formula	space group	case	functional	remark	result
the gas-phase dissociative ionization e⁻ + Y(iPr-fmd)2 → Y(iPr-fmd) + iPr-fmd⁺ (rearranged) + 2 e⁻	-	iPr-fmd: N,N'-diisopropylformamidinato	ωB97M-V//ωB97X-D3(BJ)	not checked against measurements	0 K thermochemical limit for the reaction 10.24 eV
elementary step Mo(CH$_{2}$CHCHCH$_{2}$)$_{2}$(CH$_{2}$CHCCH$_{2}$)* + * → Mo(CH$_{2}$CHCHCH$_{2}$)$_{2}$* + CH$_{2}$CHCCH$_{2}$* on Mo(110)	-	-	r2SCAN+rVV10//rev-vdW-DF2	the same calculation in rev-vdW-DF2 missed its lab check; only an estimate, as no saddle converged; further bonds break past the saddle	E$_{TS}$ − E$_{IS}$, with the adsorbed reactant as initial state 0.44 eV
HfO$_{2}$/Si(001) stack	-	Si atom (bonded to 1 Cl at 2.08 Å and 3 Si at 2.35 to 2.40 Å; bonded to the added Cl; 0.7 Å into the Si from the interface) at a Si dangling bond (backed by three Si) with added Cl (charge 0; 0.3 Å into the amorphous HfO2 from the interface) in a stack	PBEsol ΔSCF on HSE06 geometries	atoms' shifts narrowly missed their lab check; one small model of the interface; the frozen core made Si's shifts 12% too large in test molecules	Si 2p core-level shift relative to the same atom in the defect-free structure 0.74 eV; Si 2p core-level shift in the initial-state approximation, with respect to the same atom in the absence of the defect 0.80 eV; ΔE$_{B}$^final(Si 2p), screening term only, vs. the same atom without the defect -0.06 eV
aqueous cleavage of the Sn-O bond of Sn(OH)3-OGa(OH)2(H2O) (a cluster model of an oxide of In, Ga, Zn or Sn, such as IGZO or ITO) by HCl	-	3 additional explicit water molecules, 1 M preassociated etchant, incoming ligand binds to the metal first	r2SCAN-D4/SMD//B3LYP-D4	this method missed its lab check; the metal has fewer neighbors than in many solids, so may react far more easily than its film; the metal may hold too few waters; ωB97M-V's barriers on metals are below measured ones; forms with a further bridge, which can be much lower, were left out	ΔG‡ at 25 °C (maximum rise in G from the reactants or any prior minimum) 47.4 kJ/mol; common logarithm of the transition-state theory (TST) rate per bond per second with 1 molar pre-associated etchant at 25 °C 4.5
InMe3 adsorbed on Ru(0001), with a quarter layer of O in hcp hollows (2×2)	-	undissociated, 0.99 molecules/nm²	r2SCAN+rVV10	not checked against measurements; at best metastable, as a reacted form is lower in r2SCAN+rVV10	energy of adsorption, negative when adsorption is favorable -1.43 eV
gaseous triethylgallium (GaEt3)	-	C atom (bonded to 2 H, C and Ga; one of 3 alike), isolated molecular species	RPBE ΔSCF on r2SCAN+rVV10 geometries	its lab check passed, but lacked some of these elements	C 1s photoelectron peak position on a vacuum-referenced binding-energy scale calibrated with one experimental line 289.45 eV; carbon 1s core-electron binding energy shift (ΔCEBE) from C bonded to 4 H in gaseous CH$_{4}$ -1.39 eV
bare Ru(0001) versus methylated amorphous SiO2 (a model of SiOCH), with 2.8 Si-CH3 and 1.4 OH per nm²	-	initial uptake of RuO4 after the inhibitor benzotriazole (100 Pa; a full layer wherever it stays), precursor at 10 Pa	transition-state theory on optB88-vdW//r2SCAN+rVV10 (no better than guessing on published processes)	r2SCAN+rVV10 missed its lab check on sticking probabilities; first steps on ideal surfaces, not a film's selectivity; one patch of a glass that a learned potential made; the slab may have a lower form; this approach missed its lab check on selectivity; uptake on Ru(0001) may be too high; uptake on SiOCH may be too low	orders of magnitude by which uptake on Ru(0001) is faster than on SiOCH at 150 °C 12.0; orders of magnitude by which uptake on Ru(0001) is faster than on SiOCH at 250 °C 10.5; orders of magnitude by which uptake on Ru(0001) is faster than on SiOCH at 350 °C 9.5
Y	P6$_{3}$/mmc, no. 194	shear displacement of 1/3[2$\bar{1}$$\bar{1}$0] across the (0001) slip plane	DFT (r2SCAN)	-	slip vector magnitude 3.682 Å
clean W(110)	-	reaction [C4H7O]* + HfCp(NMe2)3 → NMe2* + [C4H7O]Hf(C5H5)(NMe2)2* (HfCp(NMe2)3 = (cyclopentadienyl)tris(dimethylamido)hafnium) at a full inhibitor layer of butanal (bound by butanal → C4H7O* + ½ H2; 4.0 per nm²), 1.48 nm² surface unit cell, gas-phase pressure of 10 Pa	transition-state theory on optB88-vdW//r2SCAN+rVV10	not checked against measurements; from a constrained structure, not a true saddle; with estimated vibrations	log10 of the rate constant from the adsorbed state in s⁻¹ at 250 °C -35.2
gas-phase reaction CHCCHCCHCHO → CHCCCCHCHO + H	-	-	PBE0-D3(BJ)	not checked against measurements	ΔH$_{r}$(T = 298 K) 317.1 kJ/mol; reaction entropy change, ΔS$_{r}$, at 298 K and 1 bar 112 J/(mol K)
perovskite-type CaTiO$_{3}$ in which gallium replaces 1 of the titanium atoms and fluorine replaces 1 of the oxygen atoms in 8 formula units	-	energetically preferred among sampled configurations, mechanically free, P1 structure	r2SCAN+rVV10	not checked against measurements	calculated electronic band gap 2.82 eV
methyl-terminated amorphous SiO$_{2}$ with residual OH (2.8 Si-CH$_{3}$ and 1.4 OH per nm²), a model of SiOCH	-	reaction Ru(chd)(CO)3 → Ru(chd)(CO)2* + CO (Ru(chd)(CO)3 = tricarbonyl(1,3-cyclohexadiene)ruthenium) at a full inhibitor layer of bis(dimethylamino)dimethylsilane (bound by SiMe2(NMe2)2 + H* → SiC4H12N* + C2H7N; 0.7 per nm²), 1.45 nm² surface unit cell, gas-phase pressure of 10 Pa	transition-state theory on optB88-vdW//r2SCAN+rVV10	not checked against measurements; a spectator ligand has slipped on or left its metal; from a constrained structure, not a true saddle; one patch of a glass that a learned potential made; the constraint may raise the top; the slab may have a lower form; the true top may be higher; with estimated vibrations	log10 of the rate constant from the adsorbed state in s⁻¹ at 250 °C -8.8
dimer-reconstructed (100) face of Si$_{0.5}$Ge$_{0.5}$ with OH bound to each dimer's silicon atom and H to its germanium partner, alternating sides along the row	-	etch step (*Ge)(*GeH)(*Si)Si(OH) + H2O(g) + H2O(g) → (*GeH)(*Si)Si(OH)2 + *GeH + H2O(g) (H2O breaking the Si-Ge back bond, with a second H2O as the proton's relay), Si site, nearest neighbors before the step: O 1.66 Å, Si 2.36 Å, Ge 2.39 Å, Ge 2.47 Å, bond broken: 2.39 Å, cell area: 1.22 nm²	transition-state theory on rev-vdW-DF2//r2SCAN+rVV10	r2SCAN+rVV10 missed its lab check on barriers; a higher saddle may lie on the way; a lower path may exist; one random arrangement of the alloy	log10 of the elementary-step rate constant in s⁻¹ from the adsorbed state at T = 25 °C -14.7; log10 of the elementary-step rate constant in s⁻¹ from the adsorbed state at T = 250 °C -3.7; log10 of the elementary-step rate constant in s⁻¹ from the adsorbed state at T = 600 °C 2.1
antipolar o-HfO$_{2}$ (Pbca) with uncompensated V_O on 1.56% of O sites	-	in its most stable orientation for a coherent match to the (111) plane of the polar polymorph under +2% biaxial strain, Hf$_{32}$O$_{63}$ supercell	r2SCAN+rVV10	-	crystal volume per cation-sublattice site 33.67 Å3; average in-plane stress (positive = tensile, negative = compressive) 8.5 GPa
low-density amorphous InGaZnO$_{4}$ (5.24 g/cm³)	-	O atom (bonded to 2 Ga and 1 Zn at 1.87 to 2.07 Å), undefected host, quenched structure no. 5	r2SCAN with semicore states	such values missed their lab check; a learned potential made the glass	electric quadrupole coupling constant C_Q of the O-17 nucleus 4.84 MHz
diamond cubic Si	Fd$\bar{3}$m, no. 227	interstitial Au atom ($\mathrm{Au_{i}}$), charge 0, spin 1/2, about Td symmetry, nucleus: Si with 4 Si at 2.35 to 2.36 Å, 9.74 Å from the atom with the most spin, mean of 12 alike	PBEsol on HSE06 geometries	this charge is never the stable one; probably depends on the cell's size; the isotropic part lacks core polarization	Fermi-contact hyperfine coupling a for silicon-29 -3.37 MHz; axial spin-dipolar term b of the ²⁹Si A-tensor (A∥ = a$_{iso}$ + 2b) -0.28 MHz
AlRh	Pm$\bar{3}$m, no. 221	Al-rich by 0.2 at.%	r2SCAN + dilute-defect thermodynamics	this method missed its lab check on diffusion in compounds; a lower path may exist	apparent activation energy for interstitial-mediated diffusion at 300 °C, Al interstitial, formation plus migration 7.38 eV
gas-phase NH$_{2}$ elimination from In(NH$_{2}$)$_{3}$⁻ yielding In(NH$_{2}$)$_{2}$⁻	-	-	ωB97M-V//ωB97X-D3(BJ)	not checked against measurements	dissociation energy at 0 K 1.73 eV
the aqueous cleavage of the Si-O bond of Si(OH)2F-OSi(OH)3 (a cluster model of SiO2) by OH⁻	-	2 further explicit waters, etchant at 1 mol/L, associative path	ωB97M-V/C-PCM//B3LYP-D4	this method missed its lab check; the change with temperature is unreliable	per-bond log10 TST rate (rate in s⁻¹) for 1 M etchant at T = 80 °C 6.2
an antiparallel bilayer of HfSe2 on GaSe midway between AbbA BaC and AbbA CbA stacking	-	sites lettered from the bottom, anions in capitals, strained to a common lattice	optB86b-vdW	not checked against measurements	electrostatic potential jump from the vacuum below to the vacuum above -46.3 mV
amorphous In-Ga-Zn oxide (In:Ga:Zn = 1:3:2)	-	O atom (bonded to 1 In, 1 Ga and 1 Zn; 3.05 Å from the defect) at interstitial H (charge +1; as a hydroxyl; nearest metals Zn at 2.5 Å, In at 2.5 Å, Ga at 2.5 Å, Zn at 2.6 Å and In at 2.7 Å)	HSE06 on r2SCAN geometries	such values missed their lab check; a learned potential made the glass	electric quadrupole coupling constant C_Q of the O-17 nucleus 5.80 MHz
the gas-phase dissociation SiMe3(OiPr)⁺ → SiMe2(OiPr) + CH3⁺	-	-	ωB97M-V//ωB97X-D3(BJ)	not checked against measurements	dissociation energy at 0 K 4.72 eV
GaF$_{3}$(01$\bar{1}$2), fivefold site	-	reaction Ga* + F* + Ga(NMe2)3(g) → Ga(NMe2)* + GaF(NMe2)2(g) at a top Ga atom (originally bonded to 5 F), surface area of 2.01 nm² per cell	RPBE//r2SCAN+rVV10	not checked against measurements; a state may be metastable; a structure isn't fully relaxed; its electronic state is in doubt	reaction energy of the ligand's uptake 0.91 eV
gas-phase reaction Si(CH3)3(N(C(CH3)(NCH(CH3)2))(CH(CH3)2)) → CH3CH(CH3)NC(CH3)NC(CH3)CH3 + SiH(CH3)3	-	-	ωB97M-V//PBE0-D3(BJ)	not checked against measurements	ΔH$_{r}$(T = 298 K) 129.4 kJ/mol
tetragonal GeO$_{2}$	-	Hf replacing Ge ($\mathrm{Hf_{Ge}}$), neutral charge state	hybrid DFT (HSE06)	-	on-site force constant of Hf along the softest direction 20.0 eV/Å²; middle eigenvalue of the on-site force-constant matrix of Hf 29.0 eV/Å²; on-site force constant of Hf along the stiffest direction 39.4 eV/Å²
aq. reaction producing SiF(OH)$_{2}$(CH$_{3}$) + SiH$_{3}$(NH$_{2}$) from Si(OH)$_{2}$(CH$_{3}$)(NHSiH$_{3}$) + HF	-	1 mol dm⁻³ in pure water, undissociated forms, no explicit solvent	ωB97M-V/SMD//B3LYP-D4	checked against only a few measurements; the continuum hydrates HF too weakly	ΔG at 25 °C -77.1 kJ/mol; reaction energy (electronic, no ZPE or thermal corrections) -72.3 kJ/mol
CHF$_{3}$/m-HfO$_{2}$($\bar{1}$11) (clean surface)	-	undissociated, 0.76 molecules/nm²	rev-vdW-DF2//r2SCAN+rVV10	not checked against measurements	energy of adsorption, negative when adsorption is favorable -0.55 eV
Al(CH$_{3}$CH(CH$_{2}$)CH$_{3}$)2(Me-amd)(ad) → Al(CH$_{3}$CH(CH$_{2}$)CH$_{3}$)(Me-amd)(ad) + CH$_{3}$CH(CH$_{2}$)CH$_{3}$(ad) (Al$_{3}$Sc(111) slab, Al/Sc termination)	-	Me-amd: N,N'-dimethylacetamidinate	optB88-vdW//rev-vdW-DF2	the same calculation in rev-vdW-DF2 missed its lab check	E$_{TS}$ − E$_{IS}$, with the adsorbed reactant as initial state 0.69 eV; saddle-point energy with respect to the gaseous reactant -1.02 eV
Al	Fm$\bar{3}$m, no. 225	free-standing (110) slab, 0.42 nm thick,, 3-atomic-layer-thick film	DFT (r2SCAN)	-	relaxed d_1,2 (top layer = 1) 1.395 Å; relaxed d_2,3 (top layer = 1) 1.395 Å
amorphous 2:2:1 indium-gallium-zinc oxide	-	O atom (bonded to 1 In, 1 Ga and 2 Zn at 1.90 to 2.26 Å), undefected host, quenched structure no. 1	HSE06 on r2SCAN geometries	such values missed their lab check; a learned potential made the glass; the sign means little, as η is near 1	electric quadrupole coupling constant C_Q of the O-17 nucleus -2.40 MHz
reaction Ru(Cp)* + H* → Ru* + CpH* on Al-terminated RuAl(100)	-	-	RPBE//rev-vdW-DF2	the path may rise further; only an estimate, as no saddle converged	E$_{a}$ relative to separately adsorbed reactants 2.51 eV
CH2CH adsorbed on Si-terminated ZrSi2(021) (axes c < a < b)	-	-	rev-vdW-DF2	this method missed its lab check	formation energy referenced to gas-phase CH$_{4}$ and H$_{2}$ 1.34 eV